According to transition-state theory on rev-vdW-DF2//r²SCAN+rVV10, the reaction [C4H12NSi]* + Mo(C6H6)2 → [C4H12NSi]Mo(C6H6)* + C6H6 at a full inhibitor layer of bis(dimethylamino)dimethylsilane (bound by SiMe2(NMe2)2 + H* → SiC4H12N* + C2H7N; 2.1 per nm²), less one molecule per cell, on a-SiO₂ with an OH site density of 4.1 sites/nm² (1.45 nm² slab cell, gas phase at 10 Pa) (remark: not checked against measurements; from a constrained structure, not a true saddle; one patch of a glass that a learned potential made; the reference layer relaxed to a lower form; the slab has a lower form; with estimated vibrations) has a log10 of the surface reaction rate constant relative to the adsorbed state, k in s⁻¹, T = 250 °C of -12.8.